With HSE06, we obtain for the (100) surface of ZrIn2Ga [I4/mmm] (6.1 Å film) a near-Fermi-level density of states (DOS, window half-width ≈ 0.2 eV) of 0.444 states/eV per atom.
With HSE06, we obtain for a neutral C vacancy in Y₂SnC [R3̄m] (28-atom cell, from the pure elements) (remark: doubtful: it includes the strain energy of another functional's geometry) an energy of formation of 1.2 eV.
With PBEsol, we obtain for a P atom occupying a Te lattice site (site 2 of 2) in ordered BaSe₀.₂₅Te₀.₇₅ [Pmmm] (1 in 12) (remark: doubtful) a computed largest Eg near the Fermi energy of 1.274 eV and a computed energy gap between occupied and unoccupied states of 0.000 eV.
Calculations on a neutral C interstitial defect in Hf₅ZrN₆ [Cm] (36-atom cell, from the pure elements) with HSE06 (remark: doubtful: it includes the strain energy of another functional's geometry) yield an energy of formation of 4.8 eV.
With PBEsol+DMFT, we obtain for the (010) surface of BaVSn₂F₈ [P1̄] (16.5 Å film) a largest local d moment surviving at long times in the paramagnet of 2.971 μ_B and a maximum instantaneous local moment of a d shell of 3.006 μ_B.
With r2SCAN+rVV10, we obtain for neutral antisite Mn on the Co sublattice (next to 6 Fe and 2 Mn) in MnFe₅Co₆ [Immm] (24-atom cell, from the pure elements) (remark: doubtful: it includes the strain energy of another functional's geometry) an energy of formation of 1.2 eV.
Calculations on a neutral S vacancy in Cs₂Lu₂Bi₂S [I4/mmm] (35-atom cell) with r²SCAN yield an average outward relaxation of the first-neighbor shell around the defect of -0.073 Å and a maximum change in position of a host atom of 0.073 Å.
With PBEsol, we obtain for the (11-20) surface of SrRhO6At [P312] (5.4 Å film) an E_surf of 0.7 J/m2.
Calculations on Ba2Rh [P-3m1] with PET-OMAD-S (machine-learned potential) yield a volume of 42 Å³/atom.
Calculations on a Cl atom occupying an O lattice site in Ba₂MgB₂O₆ [R3̄m] (1 in 24) with PBEsol+D3(BJ) yield a ΔE_sub of 5.1 eV.
With PBEsol, we obtain for the (100) surface of BaAg₂GeS₄ [I222] (10.0 Å film) (remark: doubtful: a label or description may not fit the structure that was computed) a computed minimum direct band gap of 1.052 eV.
Calculations on V₆RhPd [Pm3̄] with r²SCAN yield a lattice parameter a of 4.762 Å.
Calculations on the (001) surface of AuAsTe [C2/m] (13.1 Å film) with PBEsol yield a work function of 4.5 eV.
With PBEsol, we obtain for a neutral N interstitial in CaLaN4 [C2] (24-atom cell) a near-Fermi-level density of states (DOS, window half-width ≈ 0.4 eV) of 0.433 states/eV per atom.
Calculations on ZrGeO₄ [I4₁/amd] with r²SCAN yield a formation energy per atom of -2.8 eV/atom.
With r2SCAN+D3(BJ)-ATM, we obtain for YRuRh2C [P4/mmm] (remark: doubtful: the average over energy may be far from the value at the Fermi level itself, and can even change the other way) a near-Fermi-level density of states (DOS, window half-width ≈ 0.4 eV) of 0.524 states/eV per atom.
With HSE06, we obtain for H substituting for O (site 3 of 4) in BaTeO4 [P21/c] (1 in 32) a computed largest Eg near the Fermi energy of 1.810 eV, a computed energy gap between occupied and unoccupied states of 1.810 eV, a total magnetic moment per cell of 1 μ_B and a largest local spin magnetic moment μ_spin of 0.187 μ_B.
Calculations on the (010) surface of Fe₂Pt₂PdNi [Cm] (7.6 Å film) with HSE12 (remark: doubtful: it includes the strain energy of another functional's geometry) yield an E_surf of 1.8 J/m2.
With LDA, we obtain for Ruddlesden–Popper Sr₃V₂O₇ a near-Fermi-level density of states (DOS, window half-width ≈ 0.4 eV) of 0.317 states/eV per atom.
With r²SCAN, we obtain for neutral antisite vanadium on the Ti sublattice (12-fold site) in TiVCSi [Pmm2] (32-atom cell) a maximum change in position of a host atom of 0.091 Å.
With HISS+SOC, we obtain for Cd substituting for Zn (site 5 of 5) in Mg2Zn5S7 [R3m] (1 in 15) a computed largest Eg near the Fermi energy of 3.868 eV and a computed energy gap between occupied and unoccupied states of 3.868 eV.
Calculations on the (110) surface of ScRhCuAl [F4̄3m] (8.7 Å film) with SG4 yield a near-Fermi-level density of states (DOS, window half-width ≈ 0.2 eV) of 0.613 states/eV per atom.
With PET-OMAD-S (machine-learned potential), we obtain for SrYAu2Zn2 [P-3m1] a bulk modulus K of 60 GPa.
Calculations on CoOsF6 [R-3] with r²SCAN yield a lattice parameter a of 5.045 Å, a lattice parameter c of 13.75 Å, a ρ_calc of 5.968 g/cc, an average nearest-neighbor distance of 1.959 Å and a minimum interatomic distance of 1.951 Å.
With HSE06, we obtain for a Hf atom occupying a Ta lattice site in KGeTaS₅ [P1̄] (1 in 6) (remark: doubtful: it includes the strain energy of another functional's geometry) a ΔE_sub of -0.1 eV.
With PBEsol, we obtain for MgLaNO [Pca2₁] a formation energy per atom of -2.0 eV/atom.
Calculations on Li₃AgCd₂Ge₂Se₆Te₂ [P1] with PET-OMat-S (machine-learned potential) yield a volume of 27 Å³/atom.
Calculations on a two-dimensional (2D) nanosheet of SnBiSbTe₄ [P2/m] (2 layers) with HSE06 yield a computed bandgap of 0.8 eV.
With HSE06, we obtain for the (001) surface of Tl₂CdGeSe₄ [I4̄2m] (10.0 Å film) an electron affinity χ of 5.3 eV.
With MS2, we obtain for KScSeTe [R3m] a hole conductivity effective mass (directional harmonic mean) of 0.368 m₀.
With LDA, we obtain for Ga₃PAsSb [Cmc2₁] a hole conductivity effective mass (directional harmonic mean) of 0.088 m₀.
Calculations on ZrNbIr₁₀ [C2/m] with HSE06 yield a computed bandgap of 0.0 eV.